Fe5Ga (C2/m); r2SCAN; net magnetic moment μ 2.09 μB per atom
K2S2O5 (P21/m), (010) surface, 6.1 Å film; HISS; ionization energy 6.86 eV